{"compound": "Zr_Al defect near the interface between amorphous ZrO₂ and the amorphous Al₂O₃ beneath it", "system": "distance to interface 1 = 1.0 Å, in a-Al₂O₃, O coordination number 5", "method": "HISS", "remark": "one site in one model; the glass itself may hold the carrier; not converged with the cell's size; the same calculation in HSE06 missed its lab check", "transition level above valence band of amorphous ZrO2 (+1/-1) [eV]": 5.29}